First-principles data

| Compound | Symmetry | System | Functional | Remark | Base-10 logarithm of the solid solubility of argon at 100 °C in atoms per matrix atom | Base-10 logarithm of the solid solubility of argon at 400 °C in atoms per matrix atom | Base-10 logarithm of the solid solubility of argon at 800 °C in atoms per matrix atom |
|---|---|---|---|---|---|---|---|
| Ru | P63/mmc | Ar bound to a monovacancy, 1 bar Ar, equilibrium vacancies, compound phases excluded | r2SCAN+rVV10 on rescaled r2SCAN geometries | not checked against measurements | -125.3 | -72.2 | -47.5 |
| OsAl | Pm-3m | interstitial Ar, under 1 bar of Ar, if no compound forms | PBEsol on rescaled r2SCAN geometries | not checked against measurements; the small cell strains the interstitial, raising its energy | -168.8 | -96.4 | -62.8 |